{"compound": "Ta at the Σ9 (111)/(-1-15)[1-10] asymmetric tilt grain boundary in fcc Cu", "system": "one solute atom per 1.00 nm²", "method": "r2SCAN", "remark": "this method missed its lab check", "minimum segregation energy over all sites, relative to a substitutional site in bulk Cu (negative if bound) [eV]": -0.47}